DFT results

NEt3 adsorbed on α-cristobalite SiO2(101) with 2.4 OSiMe3 and 2.4 OH per nm², molecularly adsorbed at 0.61 per nm² by ωB97M-V//r²SCAN+rVV10 (remark: not checked against measurements; distant slab atoms move, so it may depend on the cell's size; one of several forms of this termination) -> adsorption energy (negative if bound) -0.71 eV